Task: estimate the r2SCAN result for a Ga atom (bonded to 4 O; 3.93 Å from the defect) at an O vacancy holding one H (charge -1; as H on metal; the missing O was bonded to 2 Ga and 2 Zn; nearest metals Ga at 1.8 Å, Zn at 2.2 Å, Ga at 2.4 Å, Zn at 3.3 Å and Ga at 3.6 Å) in In-Ga-Zn oxide (amorphous, 1:3:2 metal atomic ratio) (remark: such values missed their lab check; a learned potential made the glass; metals trap two of the electrons, and in HSE06 such forms are almost never as stable as charge +1).
Answer: quadrupole coupling C_Q of ⁷¹Ga 5.4 MHz and field-gradient asymmetry η 0.78

Q: What does RPBE//rev-vdW-DF2 give for the reaction MoCp2Cl2* + O* → MoCpCl2* + cyclo[CH(O)CHCHCHCH]* on Mo(110) precovered with 9.1 O per nm² (A = 1.75 nm²) (remark: the barrier may be far too high, as the path may not begin at the reactant's lowest pose; the clean surface was searched harder than the layer; only an estimate, as no saddle converged; it binds differently on the clean surface; the clean surface's cell may differ in width; the clean surface's value is doubtful)?
A: The energy of the transition state less that on the clean surface, both relative to the gas is 2.05 eV.

Task: estimate the DD-RSH-CAM result for a Pd_i center in tetragonal perovskite lead titanate (remark: this charge state isn't settled).
Answer: distance from the Pd atom to its nearest neighbour, O (charge +4) 1.98 Å, distance from the Pd atom to its nearest neighbour, O (charge +3) 1.96 Å, distance from the Pd atom to its nearest neighbour, O (charge +2) 1.97 Å, distance from the Pd atom to its nearest neighbour, O (charge +1) 2.11 Å and distance from the Pd atom to its nearest neighbour, O (charge 0) 2.12 Å

Q: What does PBEsol give for the band of the antisymmetric C-H stretch of CH3 bonded to Si (6 modes per cell) at the reacting site after the step O-H* + SiMe3(NMe2) → O-SiMe3* + HNMe2 on (111)-oriented bixbyite Y2O3 with a hydroxylated surface (bridging OH: 3.1 nm⁻²) (simulation cell of 1.9 nm²) (remark: the product may have lower forms)?
A: The mean length of the stretching bonds is 1.106 Å.

Q: What does PBEsol on r²SCAN geometries give for vacancy-mediated Pd diffusion in niobium nitride (NbN) (P-6m2) (Nb-site substitutional–vacancy pair, vacancy also on the Nb site) (remark: not checked against measurements)?
A: The solute-vacancy binding energy (positive if they attract) is 0.14 eV.

Task: estimate the PBEsol on r²SCAN+rVV10 geometries result for Zr-site co-substituted BaZrO3 perovskite (1 Al + 1 Ta, 8-f.u. cell) (lowest arrangement found, stress-free, space group Pm-3m, pseudocubic axes a ≤ b ≤ c) (remark: this method missed its lab check).
Answer: optical permittivity along a 4.94, optical permittivity along b 4.94 and optical permittivity along c 4.94

Task: estimate the transition-state theory on PBEsol result for a single Nb adatom at a close-packed step of Ta(110) (remark: the same calculation in r2SCAN+rVV10 missed its lab check on barriers; the prefactor is assumed, and may be tenfold off).
Answer: rate per path of descending the step by exchange (25 °C) 430000 s⁻¹, rate per path of descending the step by exchange (100 °C) 9.4e+06 s⁻¹, rate per path of descending the step by exchange (250 °C) 3.1e+08 s⁻¹ and rate per path of descending the step by exchange (400 °C) 2.2e+09 s⁻¹

Task: estimate the r²SCAN on r²SCAN+rVV10 geometries result for a substrate-free ZrO2 film with a thickness of 6 cation layers, cut parallel to the (001) plane of the polar Pca21 crystal (c as the polar axis, (1×2) cell, adsorbates: 2 OH⁻ (positive face) and 2 H⁺ (negative face), defects per 53 Å² cell: 2 Sm_Zr and 1 V_O, dopant site: outermost cation layer at the positive polar face) (remark: not checked against measurements; includes a lasting rearrangement of the host).
Answer: solution energy (taking up bixbyite Sm2O3 and giving off monoclinic ZrO2) -0.442 eV per Sm